DFT results

We ran DFT (r2SCAN) on an O atom (bonded to 2 In and 1 Ga; 3.48 Å from the defect) at an O vacancy holding one H (charge +1; as H on metal; the missing O was bonded to 3 In and 1 Zn; nearest metals Zn at 1.9 Å, In at 2.0 Å, In at 2.4 Å, In at 2.4 Å and Ga at 3.5 Å) in amorphous InGaZnO4 (a-InGaZnO4) (remark: such values missed their lab check; a learned potential made the glass) and found that its nuclear quadrupole coupling constant C_Q of ¹⁷O is 6.10 MHz and its quadrupolar asymmetry is 0.34.